First-principles data

Crystal	Symmetry	Method	Result
ZrPdAgIn	F-43m	DFT (r2SCAN)	interband ε2 (0.5 eV) 18; interband ε2 (0.75 eV) 25; interband ε2 (1 eV) 31; interband ε2 (1.25 eV) 27; interband ε2 (1.5 eV) 22; interband ε2 (2 eV) 11
RbKCuF6	P312	DFT (r2SCAN)	magnetic moment 0.11 μB/atom
CoLi₂O₃	C2/m	r2SCAN+U	nearest neighbours (Co–O) 1.83 Å; nearest neighbours (Li–O) 2.00 Å
Sc₅As₂Se	Pnma	DFT (r2SCAN)	nearest neighbours (Sc–Se) 2.61 Å; nearest neighbours (Sc–As) 2.79 Å